{"compound": "H5NCl2", "space_group": "Imm2", "system": "+1.8% shear strain between [010] and [001]", "method": "PET-OMat-S+D3(BJ) (machine-learned potential)", "energy relative to the unstrained cell [meV/atom]": 0.030, "shear stress [GPa]": 0.036}
{"compound": "bcc Nb", "method": "DFT-PBEsol", "reflectance at 589 nm [%]": 55.63, "extinction coefficient at 589 nm": 3.310, "refractive index at 193 nm": 0.733, "extinction coefficient at 193 nm": 2.730, "lab value": "refractive index = 2.26 (at 472 nm, bulk sample)"}
{"compound": "LiScSeTe", "space_group": "#160", "method": "DFT-PBEsol", "lowest optical phonon at the zone centre (negative if imaginary) [cm⁻¹]": 42.91}
{"compound": "MnNi5", "space_group": "P-62m", "system": "-1.5% biaxial strain in the (0001) plane", "method": "MACE-MPA-0 (machine-learned potential)", "volume [Å³/atom]": 11}
{"compound": "Hf2WTiO8", "space_group": "#21", "method": "DFT-PBEsol", "density of states within about 0.4 eV of the Fermi level [states/eV per atom]": 0.440, "spin polarisation near the Fermi level [%]": 50.46, "largest spin moment on one atom [μB]": 0.939}
{"compound": "ordered Ca3Sn0.5Si0.5O", "space_group": "#123", "method": "SevenNet-l3i5 (machine-learned potential)", "shear modulus (Hill average) [GPa]": 34.75, "Young's modulus (Hill average) [GPa]": 87.68, "elastic constant C11 [GPa]": 111.0, "elastic constant C12 [GPa]": 32.84, "elastic constant C13 [GPa]": 40.59, "elastic constant C33 [GPa]": 101.5}
{"compound": "Cu3Ag6In2", "space_group": "#12", "system": "on the lattice of Au3Ag6In2", "method": "DFT (LDA)", "density of states within about 0.4 eV of the Fermi level [states/eV per atom]": 0.305}
{"compound": "MgYIr4", "space_group": "#216", "method": "MACE-MPA-0 (machine-learned potential)", "formation energy [eV/atom]": -0.5}
{"compound": "Nb4VCu5", "space_group": "#123", "method": "GAM", "density of states within about 0.2 eV of the Fermi level [states/eV per atom]": 1.089}
{"compound": "Ru5Ir2Ni", "space_group": "#166", "method": "DFT-r2SCAN", "volume [Å³/atom]": 14}
{"compound": "ordered Pd2In0.5Ga2.5", "space_group": "#8", "system": "+2.25% shear strain between [010] and [100]", "method": "DFT-PBEsol", "density of states within about 0.2 eV of the Fermi level [states/eV per atom]": 0.287, "energy relative to the unstrained cell [meV/atom]": 0.947, "shear stress [GPa]": 0.904}
{"compound": "Lu3ScSb4", "space_group": "#221", "method": "rMS-RPBEl", "reflectance at 589 nm [%]": 44.51, "refractive index at 589 nm": 3.721, "refractive index at 193 nm": 1.493, "extinction coefficient at 193 nm": 2.080}
{"compound": "FePdSe4", "space_group": "#148", "method": "PET-OMat-S (machine-learned potential)", "bulk modulus [GPa]": 97}
{"compound": "BaSrCaLaTe4", "space_group": "#10", "method": "DFT (LDA)", "formation energy [eV/atom]": -1.7}
{"compound": "In3BP3As", "space_group": "#38", "method": "DFT-HSE06", "calculated smallest direct gap [eV]": 0.413, "hole mass (harmonic mean over directions) [m_e]": 0.149}
{"compound": "ordered Sn0.5Ge0.25Si0.25O2", "space_group": "#82", "method": "SevenNet-0 (machine-learned potential)", "volume [Å³/atom]": 10}
{"compound": "MoCrRuB2", "space_group": "#58", "method": "DFT-PBE", "calculated gap between filled and empty bands at the mesh's k-points, which can be wider than the band gap (0 if under 0.1 eV) [eV]": 0.00}
{"compound": "ordered InP0.5As0.5", "space_group": "#123", "method": "GFN1-xTB (tight binding)", "elastic constant C44 [GPa]": 10.72, "Poisson's ratio (Hill average)": 0.319}
{"compound": "SnGe10C3", "space_group": "#44", "method": "DFT-r2SCAN", "volume [Å³/atom]": 19}
{"compound": "Mg3ZnN2O", "space_group": "P4/mmm", "method": "DFT-HSE06", "calculated smallest direct gap [eV]": 1.353, "shear modulus (Hill average) [GPa]": 70.08, "Young's modulus (Hill average) [GPa]": 178.3, "elastic constant C11 [GPa]": 278.0, "elastic constant C12 [GPa]": 18.07, "elastic constant C13 [GPa]": 65.68}
{"compound": "C5H9NO3S", "space_group": "#1", "system": "at 3 GPa", "method": "PET-OMat-S+D3(BJ) (machine-learned potential)", "lowest optical phonon at the zone centre (negative if imaginary) [cm⁻¹]": 84.19}
{"compound": "Ti3Pd3GeSi2", "space_group": "#44", "method": "WC", "remark": "doubtful: it includes the strain energy of another functional's geometry", "formation energy [eV/atom]": -0.7}
{"compound": "Ce2Co2SnGeH2", "space_group": "P4mm", "method": "SevenNet-l3i5 (machine-learned potential)", "volume [Å³/atom]": 16}
{"compound": "GaN4", "space_group": "#12", "method": "PET-OMat-S (machine-learned potential)", "bulk modulus [GPa]": 101}
{"compound": "Ga3Al3N5P", "space_group": "#25", "method": "TPSS", "calculated band gap [eV]": 0.0}
{"compound": "FeCo", "space_group": "#62", "method": "DFT (LDA)", "remark": "doubtful: it includes the strain energy of another functional's geometry", "formation energy [eV/atom]": 0.1}
{"compound": "ordered In0.5Ga0.5P", "space_group": "#25", "method": "PET-OMat-S (machine-learned potential)", "formation energy [eV/atom]": 0.2}
{"compound": "Cu5WSi4", "space_group": "#123", "method": "DFT-HSE06", "formation energy [eV/atom]": 0.4}
{"compound": "KCdN3O6", "space_group": "R3", "method": "SevenNet-l3i5 (machine-learned potential)", "elastic constant C44 [GPa]": 15.84, "Poisson's ratio (Hill average)": 0.353, "longitudinal speed of sound in a polycrystal [km/s]": 3.600, "transverse speed of sound in a polycrystal [km/s]": 1.717, "elastic Debye temperature [K]": 234.7}
{"compound": "FeIr2Zn", "space_group": "P4/mmm", "system": "+2% biaxial strain in the (001) plane", "method": "DFT-PBEsol", "strain normal to the (001) plane [%]": -2.703}
{"compound": "NaLiRaSnSe4", "space_group": "#82", "method": "rSCAN", "calculated smallest direct gap [eV]": 2.375}
{"compound": "Ca8Pd5AuZn2", "space_group": "#42", "system": "Fmm2 order with 50% unlike pairs", "method": "DFT-PBEsol", "volume [Å³/atom]": 24}